Calculated properties

Q: What does DFT-r2SCAN give for antipolar orthorhombic (Pbca) HfO2 with Ca on 3.12% of the cation sites and Mo on 3.12% of the cation sites (stress-free, one quasi-random Hf30CaMoO64 cell) (remark: not checked against measurements)?
A: The short lattice constant of the pseudocubic cell is 5.010 Å, the intermediate axis length of the pseudocubic unit cell is 5.070 Å and the longest pseudocubic lattice parameter is 5.230 Å.

Task: estimate the DD-PBE0 on HSE06 geometries result for the V<sub>Si</sub>–Sn<sub>Ge</sub> complex in zincblende SiGe (an ordered alloy, charge +1, spin 1/2, about Cs symmetry, nucleus: Si with 4 Ge at 2.40 Å, 6.09 Å from the atom with the most spin, mean of 2 alike) (remark: sensitive to the k-mesh; the isotropic part lacks core polarization).
Answer: ²⁹Si Fermi contact term -6.07 MHz and ²⁹Si dipolar hyperfine coupling T (A∥ = a<sub>iso</sub> + 2T) -1.84 MHz

Task: estimate the DD-r2SCAN result for the V<sub>As</sub>–Be<sub>Ga</sub> complex in GaAs (spin magnetic moments of 0 and 1 μB in charge states +2 and +1, respectively) (remark: one charge is never the lowest (negative U); such barriers missed their lab check, and real ones can be far lower).
Answer: ΔE<sub>b</sub> for hole capture, q = +1 (classical, from potential energy curves along the configuration coordinate) 0.00 eV and E<sub>b</sub> (Marcus), hole capture, q = +1 0.00 eV

Q: What does ωB97X-D3(BJ) give for the protolytic elimination of HBr from MoO<sub>2</sub>Br<sub>2</sub> + CH<sub>3</sub>CH<sub>2</sub>OH to form MoO<sub>2</sub>(CH<sub>3</sub>CH<sub>2</sub>O)Br in the gas phase?
A: The length of the reacting Mo–Br bond in the first reactant is 2.38 Å, the Mayer bond order (MBO) of the reactive Mo–Br bond in the first reactant is 1.03, the q<sub>Hirshfeld</sub>(Mo) in the first reactant is 0.83 e, the internuclear distance of the reacting H–O bond in the second reactant is 0.96 Å and the Mayer bond order in reactant 2 of the H–O bond involved in the reaction is 0.98.

Q: What does DFT-HSE06 give for a Si dangling bond (backed by two Si and one Ge, a model of the Pb1 centre) near the interface of SiO<sub>2</sub>/Si<sub>0.5</sub>Ge<sub>0.5</sub>(001) interface with the Si<sub>0.5</sub>Ge<sub>0.5</sub> strained to Si (1.0 Å into the Si0.5Ge0.5 from interface 1, total charge -1, reaction: Si-H + H in a bond of the channel → bare Si + H2) (remark: one path at one site in one model; the bonds that change differ from those named; this method missed its lab check)?
A: The E<sub>TS</sub> − E<sub>IS</sub> is 1.25 eV.

Q: What does LC-ωPBE-D3(BJ)/SMD//B3LYP-D4 give for the aqueous HF + H<sub>3</sub>PO<sub>4</sub> etch step that breaks the Si-O bond of the SiO<sub>2</sub> model cluster Si(OSiH<sub>3</sub>)<sub>3</sub>-OSiH<sub>3</sub> (extra explicit H2O: 3, etchant: 1 mol/L, preassociated, mechanism: associative) (remark: this method missed its lab check)?
A: The Δ‡G at 25 °C (greatest increase from the reactants or any preceding local minimum) is 70.6 kJ mol⁻¹ and the log10(k<sub>Eyring</sub>/s⁻¹) per bond at 25 °C with 1 mol/L pre-associated etchant is 0.4.

Q: What does DFT-r2SCAN give for Cl substituting for Si at the coincidence interface of C54 TiSi2(001) with N-terminated TiN(111) (one solute atom per 1.38 nm², matched at 7:19 surface cells, rotated by 4.2°, TiN strained by -3.1% and -3.6%, with a the shortest axis and c the longest) (remark: not checked against measurements; an idealized interface, with no sites tried inside the TiN; may depend strongly on the coverage; the host has moments that may be an artifact; the conductor would break within itself first; the fracture surfaces are metastable)?
A: The energy to move a solute from a substitutional site in bulk TiSi<sub>2</sub> to the TiSi<sub>2</sub> fracture surface (negative if bound) is -4.39 eV.

Task: estimate the r2SCAN ΔSCF on r2SCAN+rVV10 geometries result for a C atom (in C5H5Mg; bonded to H, 2 C and Mg; one of 5 alike) of the adsorbed product of the step MgCp2 → Mg(C5H5)* + C5H5* on p(2×2) asymmetric-dimer reconstruction of clean Ge(100) (0.78 nm⁻² coverage) (remark: not checked against measurements; the product may have lower forms).
Answer: C 1s XPS chemical shift vs. C bonded to H, 2 C and Mg in gaseous Cp2Mg -0.97 eV, ground-state (initial-state) contribution to the C 1s CLS relative to C bonded to H, 2 C and Mg in gas-phase MgCp2 0.41 eV and screening contribution to the C 1s CLS with respect to C bonded to H, 2 C and Mg in MgCp2(g) -1.38 eV